## LaCoGeN in P4/nmm
MACE-MPA-0 (machine-learned potential) results
remark: without LO-TO splitting
highest optical phonon frequency at Γ: 516 1/cm

## Ta3W13 in Amm2
PET-OMAD-S (machine-learned potential) results
remark: without LO-TO splitting
highest optical phonon frequency at Γ: 213 1/cm

## Ti2PBi in P63/mmc
vdW-DF2 results
remark: without LO-TO splitting
highest optical phonon frequency at Γ: 356 1/cm

## Sr2CaMgCu4Sb4 in C2/m
PET-OMat-S (machine-learned potential) results
remark: without LO-TO splitting
highest optical phonon frequency at Γ: 210 1/cm

## LiZnInSe3 in Cm
PBEsol results
remark: without LO-TO splitting
highest optical phonon frequency at Γ: 378 1/cm

## Ru2PtNiAl4 in P4mm
PBEsol results
remark: without LO-TO splitting
highest optical phonon frequency at Γ: 384 1/cm

## Mg3Hg2SeTe4 in R3m
SevenNet-0 (machine-learned potential) results
remark: without LO-TO splitting
highest optical phonon frequency at Γ: 253 1/cm

## ZnSnO3 in I4/mcm
GAM results
remark: without LO-TO splitting
highest optical phonon frequency at Γ: 850 1/cm

## TiCoPtZn in F-43m
GAM results
remark: not the ground state; without LO-TO splitting
highest optical phonon frequency at Γ: 252 1/cm

## KSrSiO3F in P-6m2, lattice parameters set to KSrCO3F values
PBEsol results
remark: without LO-TO splitting
highest optical phonon frequency at Γ: 1182 1/cm

## C7H5Bi in Pc
PET-OMAD-S+D3(BJ) (machine-learned potential) results
remark: without LO-TO splitting
highest optical phonon frequency at Γ: 3299 1/cm

## Ag2CdCl4 in C2/m
MACE-MPA-0 (machine-learned potential) results
remark: without LO-TO splitting
highest optical phonon frequency at Γ: 241 1/cm